{"compound": "Mg6 Sr1 Zn4", "space_group": "P-6m2", "system": "neutral V(Mg) defect (11-fold site), simulation box of 33 atoms", "method": "PBEsol", "D(E) averaged from about 0.4 eV below to about 0.4 eV above EF [states/eV per atom]": 0.413}
{"compound": "Cu3PS4 (copper thiophosphate)", "space_group": "P-43m", "method": "r2SCAN", "D(E) averaged from about 0.4 eV below to about 0.4 eV above EF [states/eV per atom]": 0.181}
{"compound": "Al2 Ir3 Ta1", "space_group": "P4/mmm", "method": "HSE06", "D(E) averaged from about 0.4 eV below to about 0.4 eV above EF [states/eV per atom]": 0.254}
{"compound": "Fe3Si (triiron silicide)", "space_group": "Fm-3m", "system": "Pd(Fe) defect (next to 8 Fe), 16.7% Pd substitution", "method": "LDA", "D(E) averaged from about 0.4 eV below to about 0.4 eV above EF [states/eV per atom]": 1.027, "spin polarization near EF [%]": -19.35, "net μ_spin per cell [μB]": 9.717, "largest local magnetic moment (spin contribution) [μB]": 1.921}
{"compound": "Zr3TiAs4", "space_group": "P3m1", "method": "PBEsol", "D(E) averaged from about 0.4 eV below to about 0.4 eV above EF [states/eV per atom]": 0.383}
{"compound": "Ba2 O6 Pb1 Sc1", "space_group": "Fm-3m", "method": "r²SCAN+SOC", "remark": "doubtful: the average over energy may be far from the value at the Fermi level itself, and can even change the other way", "D(E) averaged from about 0.4 eV below to about 0.4 eV above EF [states/eV per atom]": 0.744}
{"compound": "Au2 Rh1 Y1", "space_group": "P4/mmm", "system": "neutral V(Y) defect, simulation box of 32 atoms", "method": "r2SCAN", "D(E) averaged from about 0.4 eV below to about 0.4 eV above EF [states/eV per atom]": 0.322}
{"compound": "BiAsSe", "space_group": "Pnma", "system": "Sn substituting for As, 1 in 8", "method": "PBEsol+D3(BJ)", "D(E) averaged from about 0.4 eV below to about 0.4 eV above EF [states/eV per atom]": 0.199}
{"compound": "NbWMo14", "space_group": "P4/mmm", "system": "neutral Nb-on-Mo antisite (site 2 of 5), 32-atom cell", "method": "r2SCAN", "D(E) averaged from about 0.4 eV below to about 0.4 eV above EF [states/eV per atom]": 0.519}
{"compound": "Ca1 Ga2 Ru1", "space_group": "Pnma", "method": "r²SCAN+SOC", "D(E) averaged from about 0.4 eV below to about 0.4 eV above EF [states/eV per atom]": 0.472}
{"compound": "Ge2 P1 S3 Sc6", "space_group": "C2/m", "method": "r2SCAN", "D(E) averaged from about 0.4 eV below to about 0.4 eV above EF [states/eV per atom]": 0.231}
{"compound": "Ga6 Mg1 Zr1", "space_group": "P4/mmm", "method": "OFR2", "D(E) averaged from about 0.4 eV below to about 0.4 eV above EF [states/eV per atom]": 0.362}